Computed values

r2SCAN gives the monoclinic Mg5Pd2Ga5 (31-2) surface in C2/m a surface energy of 0.89 J/m2. r2SCAN predicts that the (21-31) surface of YNi3Si2 in P6/mmm has a surface energy of 1.82 J/m2. r2SCAN+U gives the 4H-SrMnO3 (10-11) surface in P63/mmc a surface energy of 1.23 J/m2. r2SCAN predicts that the orthorhombic Nb13Pd3 (031) surface in Amm2 has a surface energy of 2.34 J/m2. r2SCAN predicts that the (10-1) surface of Cr5Se8 in C2/m has a surface energy of 0.39 J/m2. r2SCAN+rVV10 predicts that the (116) surface of YPt7Si2 in I4/mmm has a surface energy of 1.96 J/m2. r2SCAN predicts that the monoclinic InGaSnO5 (001) surface in P2/m has a surface energy of 1.13 J/m2. r2SCAN+rVV10 predicts that the orthorhombic NbIBr3 (112) surface in Immm has a surface energy of 0.21 J/m2. r2SCAN gives the cubic SrRu4Sb12 (310) surface in Im-3 a surface energy of 0.93 J/m2. r2SCAN gives the orthorhombic Gd3ScO6 (110) surface in Cmc21 a surface energy of 0.97 J/m2. r2SCAN gives the hexagonal YMgAg (11-20) surface in P-62m a surface energy of 1.07 J/m2. r2SCAN+U gives the cubic Mg6NiO8 (100) surface in Fm-3m (ISPIN = 1) a surface energy of 1.18 J/m2.